Calculated properties

## lithium copper fluoride LiCuF4 (P2_1/c)
r2SCAN meta-GGA results
effective mass of holes at 19° to the a-axis: 3.4 m0
m_h* (19° from c*): 5.7 m0
m_h* along b: 7.7 m0

## zirconium gold boride ZrAuB (Cmcm)
r2SCAN meta-GGA results
computed energy band gap: 0.0 eV